[GGA-PBEsol] Cr5Nb6Ni (#71), ε_[001] = -2.4%, uniaxial: V/N = 14.2 Å³/atom
[r²SCAN] GeNSc6Sn (#216): mean density of states in a window of roughly ±0.2 eV centred on EF = 0.971 states/eV per atom
[GGA-PBEsol] AgBr3Rb (#87), ε_[100] = +3%, uniaxial: V/N = 30.2 Å³/atom
[r²SCAN+D3(BJ)] C26H10F4S4 (#14), under 0.5 GPa pressure: longest center-to-vertex distance in the S coordination polyhedron = 1.760 Å, ΔV/V = -3.402 %